Simulation summary

- gallium aluminum phosphide Ga₂AlP₃ (space group Cmc2₁, no. 36), Cmc21-ordered, unlike-pair fraction 33%: r2SCAN meta-GGA (remark: doubtful: it includes the strain energy of another functional's geometry) energy relative to the Cmc21 order with 44% unlike pairs -0.484 meV/atom